Simulation summary

Crystal	Symmetry	Case	Functional	Remark	Result
Ag₅MgP	P4/mmm, no. 123	-	optB86b-vdW	doubtful: it includes the strain energy of another functional's geometry	formation energy 0.01 eV/atom
IrZn7	Fm-3m	-	SevenNet-l3i5 (machine-learned potential)	-	lowest zone-center optical phonon frequency (negative if imaginary) 60.68 cm^-1
Al₆Mn₅	Immm, no. 71	-	DFT-r2SCAN	-	polycrystalline longitudinal elastic wave velocity v_l 6.580 km s⁻¹; isotropic aggregate V_S 4.044 km s⁻¹; elastic Debye temperature θ_D 549.0 K
CPb₃	Pmmn, no. 59	-	DFT-r2SCAN	-	DOS near E_F (about ±0.2 eV) 0.436 states/eV per atom
BaSr2S3	C2/m	-	HSE06+BSE	-	index of refraction n at a wavelength of 589 nm accounting for electron-hole attraction 2.355
Cd₅OTe₄	I4̄m2, no. 119	at a pressure of 1.5 GPa	DFT-HSE06	-	calculated E_g^dir 1.363 eV
PbAu₄	I4/m, no. 87	-	DFT-HSE06	doubtful: it relaxed to a cell whose proportions differ from the given one's by over 8%	calculated E_g 0.00 eV
Ni₁₂PtFeCo₄	P1̄, no. 2	-	DFT-r2SCAN	-	DOS near E_F (about ±0.4 eV) 0.932 states/eV per atom; spin polarization near E_F -70.03 %; maximum site-projected spin moment 3.091 μB